- single quintuple layer of Ga2SSe2 in the α-In2Se3 type with Se-Ga-S-Ga-Se atomic sheets from the bottom, in a form with sixfold metals and the middle anion centred (AbCaB), on its own relaxed lattice: DFT-LDA (remark: not checked against measurements) E − E_polar 423.63 meV per 5-atom cell